Calculated properties

Q: What does PET-OMAD-S (machine-learned potential) give for MgCuZn (I4mm)?
A: The formation energy is -0.10 eV per atom.

Q: What does DFT-r2SCAN give for Nb2WTiSi4 (Pmm2)?
A: The atomic volume is 15.4 Å^3/atom.

Task: estimate the r2SCAN+D3(BJ)-ATM result for CsAuBr6 (R-3) (remark: without LO-TO splitting).
Answer: highest optical phonon frequency at Γ 220 1/cm

Task: estimate the N12 result for Fe2Pt3Co (C2/m).
Answer: near-Fermi-level density of states (DOS, window half-width ≈ 0.2 eV) 0.867 states/eV per atom, spin polarization near the Fermi level -57.54 % and largest local spin magnetic moment μ_spin 2.807 μ_B

Task: estimate the SCAN result for LaMg6Al2 (P4/mmm).
Answer: formation energy -0.16 eV per atom

Q: What does PET-MAD-S 1.6 (machine-learned potential) give for Pb3MgS3Se (R3m)?
A: The elastic tensor component C44 is 40.24 GPa, the isotropic Poisson ratio (VRH) is 0.294, the polycrystalline longitudinal sound velocity is 3.738 km s⁻¹, the polycrystalline shear wave velocity is 2.020 km s⁻¹ and the Debye temperature from elastic constants is 229.4 K.

Task: estimate the MACE-MPA-0 (machine-learned potential) result for TiFe3CoAu (R3m).
Answer: atomic volume 13.2 Å^3/atom

Q: What does DD-r2SCANH give for MgZn4S2Se3 (R3m)?
A: The calculated electronic band gap is 3.18 eV.